First-principles data

When an AgI(110)/CdTe(110) junction is calculated with r²SCAN+rVV10 with HSE06 band edges, the valence offset (film less substrate) is -0.337 eV and the conduction offset (film less substrate) is 0.647 eV.
We ran r²SCAN+rVV10 with HSE06 band edges on a Xe(110)/Mg2PN3(100) junction and found that its valence offset (film less substrate) is -3.87 eV and its conduction offset (film less substrate) is -2.05 eV.
When an YN(100)/AlGaAs2(001) [zincblende (100)] junction is calculated with r²SCAN+rVV10 with HSE06 band edges, the valence offset (film less substrate) is -1.15 eV and the conduction offset (film less substrate) is -1.83 eV.
We ran r²SCAN+rVV10 with HSE06 band edges on a La2Si2O7(011)/CaTiO3(100) junction, coincidence cell 2 and found that its valence offset (film less substrate) is 0.455 eV and its conduction offset (film less substrate) is 3.48 eV.
When 6H SiC(10-10) on Pbam PbZrO3(011) is calculated with r²SCAN+rVV10 with HSE06 band edges, the valence offset (film less substrate) is 1.64 eV and the conduction offset (film less substrate) is 1.02 eV.
When a V2O5(001)/Al2TiO5(010) junction is calculated with r²SCAN+rVV10 with HSE06 band edges, the valence offset (film less substrate) is -1.45 eV and the conduction offset (film less substrate) is -3.34 eV.
When a LiRhO2(0001)/MgCl2(0001) junction is calculated with r²SCAN+rVV10 with HSE06 band edges, the valence offset (film less substrate) is 5.04 eV and the conduction offset (film less substrate) is 1.42 eV.
We ran r²SCAN+rVV10 with HSE06 band edges on a LaYO3(100)/cubic CdSe(110) junction, coincidence cell 2 and found that its valence offset (film less substrate) is -1.39 eV and its conduction offset (film less substrate) is 3.57 eV.